Q: What does PBEsol on r2SCAN+rVV10 geometries give for an MFM capacitor at V = 0 (film: Pca21 Hf₀.₅Zr₀.₅O₂ (001), both electrodes: Mo (110)) (film of 8 cation layers, cation-ordered alloy, lattice-matched bcc Mo, sharp interfaces and one domain, cubic fluorite as the P = 0 reference, first metal plane of the top electrode made of Nb, P down, away from the top interface) (remark: the same calculation in HSE06 missed its lab check)?
A: The Φn (P pointing away from the interface) is 0.85 eV, the conduction-band offset from the electrode Fermi level (P toward the interface) is 1.38 eV, the p-type SBH (polarization away from the interface) is 3.19 eV and the hole Schottky barrier height with polarization pointing toward the interface is 2.66 eV.

Task: estimate the RPBE on r2SCAN+rVV10 geometries result for a short-circuited capacitor of tetragonal P4mm KNbO₃(001) with VN(001) electrodes (16 cation planes thick, ending in NbO2 below and KO above, rock-salt VN strained to fit the film, started as one domain, polarized toward the top interface, polarity named as it started) (remark: the same calculation in HSE06 missed its lab check; the film split into two opposed domains, so its polarization and field are only means; carriers spilled into the film in r2SCAN+rVV10, so barriers and fields reflect a pinned band edge, not the interface; rough, as the potential in the film isn't linear).
Answer: Φn (P pointing away from the interface) -0.35 eV, conduction-band offset from the electrode Fermi level (P toward the interface) -0.70 eV, p-type SBH (polarization away from the interface) 1.93 eV and hole Schottky barrier height with polarization pointing toward the interface 2.28 eV

Task: estimate the r2SCAN+rVV10 result for (001)-oriented polar orthorhombic Hf₀.₅Zr₀.₅O₂ (space group Pca2_1) between short-circuited titanium-terminated TiN(111) electrodes (8 cation planes thick, ordered alloy, rock-salt TiN strained to fit the film, single domain, polarization counted from cubic fluorite, with Ga in place of all the outermost cations and 1/2 O removed for each outermost cation at its top interface, polarized away from the top interface) (remark: the same calculation in HSE06 missed its lab check; an interface reacted; the film became distorted at an interface).
Answer: Φn (P pointing away from the interface) 2.15 eV, conduction-band offset from the electrode Fermi level (P toward the interface) 0.38 eV, p-type SBH (polarization away from the interface) 2.49 eV and hole Schottky barrier height with polarization pointing toward the interface 4.26 eV

Q: What does spin-polarized r2SCAN+rVV10 on geometries relaxed without spin give for a capacitor at V = 0 (film: wurtzite Ga₀.₆₇Sc₀.₃₃N (0001), both electrodes: RhAl (001) with Al termination) (RhAl of CsCl structure type constrained to the film's in-plane cell, ordered alloy 8 cationic layers thick with minority cations along zigzag chains, one domain, sharp interfaces) (remark: the same calculation in HSE06 missed its lab check)?
A: The Φn (P pointing away from the interface) is 0.70 eV, the conduction-band offset from the electrode Fermi level (P toward the interface) is 1.91 eV, the p-type SBH (polarization away from the interface) is 2.79 eV and the hole Schottky barrier height with polarization pointing toward the interface is 1.58 eV.

Q: What does TASK on r2SCAN+rVV10 geometries give for a shorted capacitor of polar (Pca21) Hf0.5Zr0.5O2 (111) between Pt(111) electrodes (6 cation planes thick, ordered alloy, fcc Pt strained to fit the film, abrupt single-domain model, polarization counted from cubic fluorite, with W in place of all the outermost cations and 1 O added for each outermost cation at its top interface, polarized away from the top interface) (remark: the same calculation in HSE06 missed its lab check; an electrode reconstructed; sensitive to spin; the film became distorted at an interface)?
A: The Φn (P pointing away from the interface) is 2.65 eV, the conduction-band offset from the electrode Fermi level (P toward the interface) is 2.80 eV, the p-type SBH (polarization away from the interface) is 2.66 eV and the hole Schottky barrier height with polarization pointing toward the interface is 2.50 eV.

Task: estimate the spin-polarized r2SCAN+rVV10 on geometries relaxed without spin result for a capacitor at V = 0 (film: wurtzite Al₀.₆₇Sc₀.₃₃N (0001), both electrodes: TiN (111) with Ti termination) (8 cation planes thick, ordered alloy with zigzag chains of the rarer cation, rock-salt TiN strained to fit the film, single domain, with 1/3 O added for each outermost cation at its top interface, polarized away from the top interface) (remark: the same calculation in HSE06 missed its lab check; the electrode is strained by up to 5.6%; an interface reacted; sensitive to spin; carriers spilled into the film in r2SCAN+rVV10, so barriers and fields reflect a pinned band edge, not the interface).
Answer: Φn (P pointing away from the interface) -0.11 eV, conduction-band offset from the electrode Fermi level (P toward the interface) 1.81 eV, p-type SBH (polarization away from the interface) 3.56 eV and hole Schottky barrier height with polarization pointing toward the interface 1.64 eV

Q: What does RPBE on r2SCAN+rVV10 geometries give for a shorted capacitor of wurtzite Zn0.67Mg0.33O (0001) between Mo(110) electrodes (8 cation planes thick, ordered alloy with zigzag chains of the rarer cation, bcc Mo strained to fit the film, single domain) (remark: the same calculation in HSE06 missed its lab check; the electrode is strained by up to 5.3%; an interface reacted; carriers spilled into the film in r2SCAN+rVV10, so barriers and fields reflect a pinned band edge, not the interface)?
A: The Φn (P pointing away from the interface) is -0.64 eV, the conduction-band offset from the electrode Fermi level (P toward the interface) is -0.08 eV, the p-type SBH (polarization away from the interface) is 2.47 eV and the hole Schottky barrier height with polarization pointing toward the interface is 1.91 eV.

Task: estimate the spin-polarized r2SCAN+rVV10 on geometries relaxed without spin result for a shorted capacitor of polar (Pca21) Hf0.5Zr0.5O2 (001) on Ti-ended TiN(111) and under W(110) (8 cation planes thick, ordered alloy, rock-salt TiN and bcc W strained to fit the film, abrupt single-domain model, polarization counted from cubic fluorite, polarized away from the top interface) (remark: the same calculation in HSE06 missed its lab check; the film became distorted at an interface).
Answer: Φn (P pointing away from the interface) 1.40 eV and conduction-band offset from the electrode Fermi level (P toward the interface) 0.38 eV

Q: What does PBEsol on r2SCAN+rVV10 geometries give for a shorted capacitor of polar (Pca21) Hf0.5Zr0.5O2 (001) on Ti-ended TiN(111) and under Au(111) (8 cation planes thick, ordered alloy, rock-salt TiN and fcc Au strained to fit the film, abrupt single-domain model, polarization counted from cubic fluorite, polarized away from the top interface) (remark: the same calculation in HSE06 missed its lab check; the film became distorted at an interface)?
A: The Φn (P pointing away from the interface) is 2.13 eV, the conduction-band offset from the electrode Fermi level (P toward the interface) is 0.25 eV, the p-type SBH (polarization away from the interface) is 1.93 eV and the hole Schottky barrier height with polarization pointing toward the interface is 3.80 eV.

Q: What does TASK on r2SCAN+rVV10 geometries give for a shorted capacitor of wurtzite Al0.67Sc0.33N (0001) between Pt(111) electrodes (8 cation planes thick, ordered alloy with zigzag chains of the rarer cation, fcc Pt strained to fit the film, abrupt single-domain model, with Mo in place of the metal of the electrode's first plane at its top interface, polarized away from the top interface) (remark: the same calculation in HSE06 missed its lab check; an electrode reconstructed)?
A: The Φn (P pointing away from the interface) is 1.10 eV, the conduction-band offset from the electrode Fermi level (P toward the interface) is 2.76 eV, the p-type SBH (polarization away from the interface) is 2.96 eV and the hole Schottky barrier height with polarization pointing toward the interface is 1.30 eV.

Task: estimate the PBEsol with a finer k-mesh on r2SCAN+rVV10 geometries result for (001)-oriented polar orthorhombic Hf₀.₅Zr₀.₅O₂ (space group Pca2_1) between short-circuited tantalum-terminated TaN(111) electrodes (tFE = 10 cation layers, ordered cations, B1-TaN strained to the FE lattice, abrupt monodomain model, P vs. cubic fluorite) (remark: the same calculation in HSE06 missed its lab check; an electrode reconstructed).
Answer: Φn (P pointing away from the interface) 0.84 eV, conduction-band offset from the electrode Fermi level (P toward the interface) 1.56 eV, p-type SBH (polarization away from the interface) 3.21 eV and hole Schottky barrier height with polarization pointing toward the interface 2.48 eV

Q: What does TASK on r2SCAN+rVV10 geometries give for a RuAl(110)/Pca2_1-Hf₀.₅Zr₀.₅O₂(001)/RuAl(110) heterostructure under short-circuit boundary conditions (8 cation planes thick, ordered alloy, CsCl-type RuAl strained to fit the film, abrupt single-domain model, polarization counted from cubic fluorite, with 1/2 O removed and 1/2 F added for each outermost cation at its top interface, polarized away from the top interface) (remark: the same calculation in HSE06 missed its lab check)?
A: The Φn (P pointing away from the interface) is 1.83 eV, the conduction-band offset from the electrode Fermi level (P toward the interface) is 2.04 eV, the p-type SBH (polarization away from the interface) is 3.52 eV and the hole Schottky barrier height with polarization pointing toward the interface is 3.30 eV.

Q: What does TASK on r2SCAN+rVV10 geometries give for a shorted capacitor of tetragonal (P4mm) PbTiO₃ (001) on SrO-ended SrRuO₃(001) and under Pd(001) (17 cation planes with TiO₂ terminal layers, cubic perovskite SrRuO₃ plus fcc Pd taking the film's in-plane lattice constant, abrupt single-domain, negative polarization bound charge at the top interface) (remark: the same calculation in HSE06 missed its lab check; carriers spilled into the film in r2SCAN+rVV10, so barriers and fields reflect a pinned band edge, not the interface)?
A: The Φn (P pointing away from the interface) is 1.18 eV, the conduction-band offset from the electrode Fermi level (P toward the interface) is -0.38 eV, the p-type SBH (polarization away from the interface) is 1.31 eV and the hole Schottky barrier height with polarization pointing toward the interface is 2.87 eV.

Task: estimate the r2SCAN+rVV10 result for the SrVO₃(001)/BaTiO₃(001)/SrRuO₃(001) stack, listed top to bottom, with both electrodes SrO-terminated and tetragonal P4mm BaTiO₃, short-circuited (17 cation planes thick, ending in TiO2, cubic perovskite SrRuO3 and cubic perovskite SrVO3 strained to fit the film, abrupt single-domain model, polarized away from the top interface) (remark: the same calculation in HSE06 missed its lab check; sensitive to spin; a band edge is near the Fermi level in r2SCAN+rVV10, so carriers may spill into the film).
Answer: Φn (P pointing away from the interface) 0.55 eV, conduction-band offset from the electrode Fermi level (P toward the interface) 0.20 eV, p-type SBH (polarization away from the interface) 1.67 eV and hole Schottky barrier height with polarization pointing toward the interface 2.02 eV

Q: What does RPBE on r2SCAN+rVV10 geometries give for an MFM capacitor at V = 0 (film: Pca21 HfO₂ (001), both electrodes: Mo (110)) (8 cation planes thick, bcc Mo strained to fit the film, abrupt single-domain model, polarization counted from cubic fluorite, with 1 O removed for each outermost cation at its top interface, polarized away from the top interface) (remark: the same calculation in HSE06 missed its lab check)?
A: The Φn (P pointing away from the interface) is 1.52 eV, the conduction-band offset from the electrode Fermi level (P toward the interface) is 2.22 eV, the p-type SBH (polarization away from the interface) is 3.08 eV and the hole Schottky barrier height with polarization pointing toward the interface is 2.38 eV.

Q: What does RPBE on r2SCAN+rVV10 geometries give for a shorted capacitor of tetragonal (P42/nmc) Hf0.5Zr0.5O2 (100) between O-ended RuO2(100) electrodes (8 cation planes thick, ordered alloy, clamped to the polar phase's lattice, pseudocubic indices, fourfold axis in the plane along the polar phase's long axis, rutile RuO2 strained to fit the film, abrupt single-domain model) (remark: the same calculation in HSE06 missed its lab check; an electrode reconstructed)?
A: The electron barrier height averaged over both interfaces is 2.58 eV and the valence band offset to the electrode Fermi level, averaged over both interfaces is 1.73 eV.

Task: estimate the RPBE on r2SCAN+rVV10 geometries result for a shorted capacitor of tetragonal (P42/nmc) Hf0.5Zr0.5O2 (100) between O-ended IrO2(100) electrodes (8 cation planes thick, ordered alloy, clamped to the polar phase's lattice, pseudocubic indices, fourfold axis in the plane along the polar phase's long axis, rutile IrO2 strained to fit the film, abrupt single-domain model) (remark: the same calculation in HSE06 missed its lab check; an electrode reconstructed).
Answer: electron barrier height averaged over both interfaces 2.30 eV and valence band offset to the electrode Fermi level, averaged over both interfaces 1.93 eV

Q: What does RPBE on r2SCAN+rVV10 geometries give for a shorted capacitor of polar (Pca21) ZrO2 (001) on Ti-ended TiN(111) and under Mo(110) (8 cation planes thick, rock-salt TiN and bcc Mo strained to fit the film, abrupt single-domain model, polarization counted from cubic fluorite, polarized away from the top interface) (remark: the same calculation in HSE06 missed its lab check; a band edge is near the Fermi level in r2SCAN+rVV10, so carriers may spill into the film; electrons in the film probably pin an interface's barrier)?
A: The Φn (P pointing away from the interface) is 1.17 eV, the conduction-band offset from the electrode Fermi level (P toward the interface) is 0.20 eV, the p-type SBH (polarization away from the interface) is 2.79 eV and the hole Schottky barrier height with polarization pointing toward the interface is 3.77 eV.

Q: What does HSE06 band edges on the r2SCAN+rVV10 line-up give for a shorted capacitor of polar (Pca21) Hf0.5Zr0.5O2 (001) between Ir(001) electrodes (8 cation planes thick, ordered alloy, fcc Ir strained to fit the film, abrupt single-domain model, polarization counted from cubic fluorite) (remark: this method missed its lab check; the electrode is strained by up to 7.4%; an electrode reconstructed)?
A: The Φn (P pointing away from the interface) is 2.58 eV, the conduction-band offset from the electrode Fermi level (P toward the interface) is 3.41 eV, the p-type SBH (polarization away from the interface) is 3.18 eV and the hole Schottky barrier height with polarization pointing toward the interface is 2.35 eV.

Q: What does r2SCAN+rVV10 give for WZ Zn₀.₆₇Mg₀.₃₃O(0001) between B-terminated ZrB₂(0001) plates with no voltage across them (ZrB₂ of AlB₂ structure type constrained to the film's in-plane cell, ordered alloy 8 cationic layers thick with minority cations along zigzag chains, one domain, sharp interfaces) (remark: the same calculation in HSE06 missed its lab check; carriers spilled into the film in r2SCAN+rVV10, so barriers and fields reflect a pinned band edge, not the interface)?
A: The Φn (P pointing away from the interface) is -1.22 eV, the conduction-band offset from the electrode Fermi level (P toward the interface) is 1.11 eV, the p-type SBH (polarization away from the interface) is 3.33 eV and the hole Schottky barrier height with polarization pointing toward the interface is 1.00 eV.

Task: estimate the r2SCAN+rVV10 result for a shorted capacitor of tetragonal (P4mm) PbZr0.5Ti0.5O3 (001) between Rh(001) electrodes (17 cation planes thick, ending in (Zr,Ti)O2, ordered alloy, fcc Rh strained to fit the film, abrupt single-domain model) (remark: the same calculation in HSE06 missed its lab check; the electrode is strained by up to 6.0%).
Answer: Φn (P pointing away from the interface) 1.47 eV, conduction-band offset from the electrode Fermi level (P toward the interface) 0.49 eV, p-type SBH (polarization away from the interface) 1.34 eV and hole Schottky barrier height with polarization pointing toward the interface 2.32 eV

Task: estimate the PBEsol with a finer k-mesh on r2SCAN+rVV10 geometries result for an MFM capacitor at V = 0 (film: Pca21 ZrO₂ (001), both electrodes: W (110)) (10 cation layers thick, bcc W strained to match the film, single domain with abrupt interfaces, polarization relative to cubic fluorite) (remark: the same calculation in HSE06 missed its lab check).
Answer: Φn (P pointing away from the interface) 1.34 eV, conduction-band offset from the electrode Fermi level (P toward the interface) 1.63 eV, p-type SBH (polarization away from the interface) 2.50 eV and hole Schottky barrier height with polarization pointing toward the interface 2.20 eV

Q: What does PBEsol on r2SCAN+rVV10 geometries give for the Rh(110)/P21/c-ZrO₂(001)/Rh(110) heterostructure in short circuit (thickness 8 cation planes, lattice fixed to that of the polar phase, twofold (a) axis along the long axis of the polar phase, fcc Rh electrodes matched to the film, abrupt single-domain) (remark: the same calculation in HSE06 missed its lab check)?
A: The electron barrier height averaged over both interfaces is 1.15 eV and the valence band offset to the electrode Fermi level, averaged over both interfaces is 2.49 eV.

Q: What does LDA on r2SCAN+rVV10 geometries give for a shorted capacitor of polar (Pca21) Hf0.5Zr0.5O2 (111) between Ru(0001) electrodes (6 cation planes thick, ordered alloy, hcp Ru strained to fit the film, abrupt single-domain model, polarization counted from cubic fluorite, with V in place of all the outermost cations and 1/2 O added for each outermost cation at its top interface, polarized toward the top interface) (remark: the same calculation in HSE06 missed its lab check; sensitive to spin; the film became distorted at an interface)?
A: The Φn (P pointing away from the interface) is 1.59 eV, the conduction-band offset from the electrode Fermi level (P toward the interface) is 2.32 eV, the p-type SBH (polarization away from the interface) is 2.37 eV and the hole Schottky barrier height with polarization pointing toward the interface is 1.63 eV.

Q: What does r2SCAN+rVV10 give for an MFM capacitor at V = 0 (film: Pca21 ZrO₂ (111), both electrodes: Ru (0001)) (6 cation planes thick, hcp Ru strained to fit the film, abrupt single-domain model, polarization counted from cubic fluorite, with 1/2 H added for each outermost cation at its top interface, polarized away from the top interface) (remark: the same calculation in HSE06 missed its lab check)?
A: The Φn (P pointing away from the interface) is 1.73 eV, the conduction-band offset from the electrode Fermi level (P toward the interface) is 1.86 eV, the p-type SBH (polarization away from the interface) is 2.64 eV and the hole Schottky barrier height with polarization pointing toward the interface is 2.51 eV.

Task: estimate the RPBE on r2SCAN+rVV10 geometries result for an MFM capacitor at V = 0 (film: Pca21 ZrO₂ (001), both electrodes: Mo (110)) (8 cation planes thick, bcc Mo strained to fit the film, abrupt single-domain model, polarization counted from cubic fluorite, with 1/2 O removed for each outermost cation at its top interface, polarized toward the top interface) (remark: the same calculation in HSE06 missed its lab check).
Answer: Φn (P pointing away from the interface) 1.21 eV, conduction-band offset from the electrode Fermi level (P toward the interface) 0.90 eV, p-type SBH (polarization away from the interface) 2.76 eV and hole Schottky barrier height with polarization pointing toward the interface 3.06 eV

Q: What does HSE06 band edges on the r2SCAN+rVV10 line-up give for a parallel-plate capacitor of wurtzite-type Ga₀.₆₇Sc₀.₃₃N(0001) with both Pd(111) plates grounded (8 cation monolayers, chemically ordered with zigzag rows of the minor cation, single-domain state, abrupt contacts to fcc Pd strained onto the film) (remark: this method missed its lab check)?
A: The Φn (P pointing away from the interface) is 2.59 eV, the conduction-band offset from the electrode Fermi level (P toward the interface) is 2.44 eV, the p-type SBH (polarization away from the interface) is 1.72 eV and the hole Schottky barrier height with polarization pointing toward the interface is 1.88 eV.

Q: What does PBEsol with a finer k-mesh on r2SCAN+rVV10 geometries give for a shorted capacitor of wurtzite Al0.67Sc0.33N (0001) between W(110) electrodes (8 cation planes thick, ordered alloy with zigzag chains of the rarer cation, bcc W strained to fit the film, abrupt single-domain model, with 2/3 N added for each outermost cation at its top interface, polarized toward the top interface) (remark: the same calculation in HSE06 missed its lab check)?
A: The Φn (P pointing away from the interface) is 0.71 eV, the conduction-band offset from the electrode Fermi level (P toward the interface) is 1.71 eV, the p-type SBH (polarization away from the interface) is 2.16 eV and the hole Schottky barrier height with polarization pointing toward the interface is 1.16 eV.

Q: What does r2SCAN+rVV10 give for (001)-oriented polar orthorhombic HfO₂ (space group Pca2_1) between short-circuited nitrogen-terminated WN(0001) electrodes (single-domain film of 8 cation layers, sharp interfaces, WN (NiAs structure) strained to the film lattice, P relative to cubic fluorite) (remark: the same calculation in HSE06 missed its lab check; the electrode is strained by up to 6.7%; an electrode reconstructed)?
A: The Φn (P pointing away from the interface) is 1.74 eV and the hole Schottky barrier height with polarization pointing toward the interface is 0.18 eV.

Task: estimate the LDA on r2SCAN+rVV10 geometries result for WZ Zn₀.₆₇Mg₀.₃₃O(0001) between N-terminated MoN(0001) plates with no voltage across them (MoN of NiAs structure type constrained to the film's in-plane cell, ordered alloy 8 cationic layers thick with minority cations along zigzag chains, one domain, sharp interfaces) (remark: the same calculation in HSE06 missed its lab check; an electrode reconstructed; carriers spilled into the film in r2SCAN+rVV10, so barriers and fields reflect a pinned band edge, not the interface).
Answer: Φn (P pointing away from the interface) 1.77 eV, conduction-band offset from the electrode Fermi level (P toward the interface) 1.23 eV, p-type SBH (polarization away from the interface) -0.09 eV and hole Schottky barrier height with polarization pointing toward the interface 0.45 eV

Task: estimate the HSE06 band edges on the r2SCAN+rVV10 line-up result for a short-circuited capacitor of tetragonal P4mm PbZr₀.₅Ti₀.₅O₃(001) with TiN(001) electrodes (16 cation planes thick, ending in (Zr,Ti)O2 below and PbO above, ordered alloy, rock-salt TiN strained to fit the film, abrupt single-domain model, polarized away from the top interface) (remark: this method missed its lab check; the electrode is strained by up to 5.5%; sensitive to spin; carriers spilled into the film in r2SCAN+rVV10, so barriers and fields reflect a pinned band edge, not the interface; electrons in the film probably pin an interface's barrier).
Answer: Φn (P pointing away from the interface) 0.32 eV, conduction-band offset from the electrode Fermi level (P toward the interface) 0.01 eV, p-type SBH (polarization away from the interface) 3.21 eV and hole Schottky barrier height with polarization pointing toward the interface 3.52 eV

Task: estimate the PBEsol on r2SCAN+rVV10 geometries result for a shorted capacitor of polar (Pca21) Hf0.5Zr0.5O2 (001) on Ti-ended TiN(111) and under Ir(111) (8 cation planes thick, ordered alloy, rock-salt TiN and fcc Ir strained to fit the film, abrupt single-domain model, polarization counted from cubic fluorite, polarized away from the top interface) (remark: the same calculation in HSE06 missed its lab check; the top electrode is strained by up to 6.9%; the film became distorted at an interface).
Answer: Φn (P pointing away from the interface) 1.80 eV, conduction-band offset from the electrode Fermi level (P toward the interface) 0.37 eV, p-type SBH (polarization away from the interface) 2.19 eV and hole Schottky barrier height with polarization pointing toward the interface 3.61 eV